First-principles data

low-density a-InGaZnO4 (ρ = 5.24 g/cm³), Ga atom (bonded to 4 O at 1.81 to 1.92 Å), melt-quench model no. 3, without defects / r²SCAN (remark: such values missed their lab check; a learned potential made the glass) / quadrupole coupling C_Q of ⁷¹Ga: 25.9 MHz / field-gradient asymmetry η: 0.54